First-principles data

## InYLi2SeS3 (Pm, #6)
r2SCAN meta-GGA results
density: 4.008 g/cm³
mean distance to the nearest neighbour: 2.663 Å
lattice constant a: 6.686 Å
lattice constant b: 3.869 Å
lattice constant c: 6.702 Å
β of the conventional cell: 110.2 °

## TlKS2 (P-6m2, #187)
HSE06 hybrid DFT results
density: 4.113 g/cm³
mean distance to the nearest neighbour: 2.678 Å
lattice constant a: 5.086 Å
lattice constant c: 5.543 Å
mean distance from the K site to its 6 nearest neighbours: 3.405 Å

## Au2V5Zr (P-4m2, #115)
r2SCAN meta-GGA results
density: 10.00 g/cm³
mean distance to the nearest neighbour: 2.531 Å
lattice constant a: 4.939 Å
lattice constant c: 5.035 Å
mean distance from V to its 14 nearest neighbours: 2.887 Å
mean distance from Zr to its 14 nearest neighbours: 2.914 Å

## VWNb2C4 (P3m1, #156)
r2SCAN meta-GGA results
density: 9.080 g/cm³
mean distance to the nearest neighbour: 2.188 Å
lattice constant a: 2.970 Å
lattice constant c: 11.22 Å
mean distance from the V site to its 6 nearest neighbours: 2.151 Å

## CdZn3Sb8 (P1, #1)
HSE06 hybrid DFT results
density: 5.447 g/cm³
mean distance to the nearest neighbour: 2.682 Å
lattice constant a: 6.021 Å
lattice constant b: 6.022 Å
lattice constant c: 10.79 Å
mean distance from Zn to its 4 nearest neighbours: 2.684 Å

## calcium orthostannate (Ca2SnO4) (Pnma, #62)
r2SCAN meta-GGA results
density: 4.012 g/cm³
mean distance to the nearest neighbour: 2.062 Å
lattice constant a: 11.53 Å
lattice constant b: 6.803 Å
lattice constant c: 5.546 Å
mean distance from the Sn site to its 4 nearest neighbours: 1.965 Å

## FeCoS2 (P-4m2)
r2SCAN+rVV10 results
density: 4.780 g/cm³
mean distance to the nearest neighbour: 2.149 Å
lattice constant a: 3.529 Å
lattice constant c: 4.990 Å
mean distance from the Fe site to its 4 nearest neighbours: 2.149 Å

## YPdHgGe2 (I-4m2)
r2SCAN meta-GGA results
density: 9.110 g/cm³
mean distance to the nearest neighbour: 2.655 Å
lattice constant a: 4.226 Å
lattice constant c: 11.05 Å
mean distance from the Hg site to its 4 nearest neighbours: 2.627 Å

## Ta2ZrHfSi2 (I4mm, #107)
r2SCAN meta-GGA results
density: 10.61 g/cm³
mean distance to the nearest neighbour: 2.739 Å
lattice constant a: 3.834 Å
lattice constant c: 14.64 Å
mean distance from the Ta site to its 8 nearest neighbours: 2.722 Å

## Mg2Hg2STe3 (Pmm2)
HSE06 hybrid DFT results
density: 5.662 g/cm³
mean distance to the nearest neighbour: 2.655 Å
lattice constant a: 4.507 Å
lattice constant b: 9.049 Å
lattice constant c: 6.217 Å
mean distance from the Hg site to its 4 nearest neighbours: 2.779 Å

## PdIn2Au2Sb (R3m, #160)
r2SCAN meta-GGA results
density: 10.41 g/cm³
mean distance to the nearest neighbour: 2.726 Å
lattice constant a: 4.549 Å
lattice constant c: 22.74 Å
mean distance from the Pd site to its 4 nearest neighbours: 2.864 Å

## Ag4Y3LaTe8 (P1, #1)
HSE06 hybrid DFT results
density: 6.258 g/cm³
mean distance to the nearest neighbour: 2.918 Å
lattice constant a: 4.642 Å
lattice constant b: 7.196 Å
lattice constant c: 14.76 Å
mean distance from Y to its 9 nearest neighbours: 3.308 Å

## BiGa2PO8 (Cmmm, #65)
r2SCAN meta-GGA results
density: 6.993 g/cm³
mean distance to the nearest neighbour: 1.833 Å
lattice constant a: 6.256 Å
lattice constant b: 6.427 Å
lattice constant c: 5.994 Å
mean distance from the P site to its 6 nearest neighbours: 1.737 Å

## Cd5PbSe4Te2 (P3m1)
r2SCAN meta-GGA results
density: 5.689 g/cm³
mean distance to the nearest neighbour: 2.726 Å
lattice constant a: 4.472 Å
lattice constant c: 22.59 Å
mean distance from the Pb site to its 4 nearest neighbours: 2.954 Å

## Ir3YB2 (P6/mmm, #191)
DFT (PBEsol) results
density: 14.42 g/cm³
mean distance to the nearest neighbour: 2.360 Å
lattice constant a: 5.410 Å
lattice constant c: 3.121 Å
mean distance from the Y site to its 20 nearest neighbours: 3.123 Å

## GeSn2Se6 (C2/m, #12)
r2SCAN+D3(BJ) results
density: 5.720 g/cm³
mean distance to the nearest neighbour: 2.631 Å
lattice constant a: 14.03 Å
lattice constant b: 3.750 Å
lattice constant c: 9.007 Å
β of the conventional cell: 106.2 °